DFT results

* LiCrF4 in Cmmm: r2SCAN meta-GGA (remark: the magnetic order is undecided) magnetic moment per atom 0.50 μ_B/atom